Compound; System; Method; Remark; Result
amorphous HfO2 with 6.7 OH/nm²; "reaction C3H9Si* + H2O → C3H10OSi + H* at a full inhibitor layer of chlorotrimethylsilane (bound by SiMe3Cl + H* → SiC3H9* + HCl; 2.5 per nm²), 1.19 nm² surface unit cell, gas-phase pressure of 10 Pa"; transition-state theory on ωB97M-V//r²SCAN+rVV10; "r2SCAN+rVV10 missed its lab check on layers' densities and losses; one patch of a glass that a learned potential made; with estimated vibrations"; log10 of the surface reaction rate constant relative to the adsorbed state, k in s⁻¹, T = 250 °C -8.0
dried amorphous SiO2 with 1.4 × 10¹⁴ free OH/cm² and strained, exposed surface Si; "reaction [C2H6N]* + MoO2Cl2 → Cl* + [C2H6N]MoO2Cl at a full inhibitor layer of (dimethylamino)trimethylsilane (bound by SiMe3(NMe2) → SiC3H9* + C2H6N*; 0.7 per nm²), 1.45 nm² surface unit cell, gas-phase pressure of 10 Pa"; transition-state theory on HSE06-D3(BJ)//r²SCAN+rVV10; "not checked against measurements; one patch of a glass that a learned potential made; the slab has a lower form; with estimated vibrations"; log10 of the surface reaction rate constant relative to the adsorbed state, k in s⁻¹, T = 400 °C -3.8
bare ruthenium(0001); "reaction Hf(NMe2)4 → Hf(NMe2)3* + NMe2* (Hf(NMe2)4 = tetrakis(dimethylamido)hafnium) at a full inhibitor layer of hexanethiol (bound by HexSH → C6H13S* + ½ H2; 5.7 per nm²), 1.57 nm² surface unit cell, gas-phase pressure of 10 Pa"; transition-state theory on optB88-vdW//r²SCAN+rVV10; "not checked against measurements; from a constrained structure, not a true saddle; the inhibitors move aside, over an unknown barrier; with estimated vibrations"; log10 of the surface reaction rate constant relative to the adsorbed state, k in s⁻¹, T = 250 °C -76.6
wurtzite CoO(0001) with 5.7 bridging OH per nm² (a model of cobalt's native oxide); reaction Ru(EtCp)2 → Ru(EtCp)* + EtCp* (Ru(EtCp)2 = bis(ethylcyclopentadienyl)ruthenium), 1.40 nm² cell, gas at 10 Pa; transition-state theory on rev-vdW-DF2//r²SCAN+rVV10; "this method missed its lab check on sticking probabilities; a lower path may exist; the saddle covers only part of the step; this method nearly closes the oxide's gap; with estimated vibrations"; log10 of the surface reaction rate constant relative to the adsorbed state, k in s⁻¹, T = 250 °C -7.6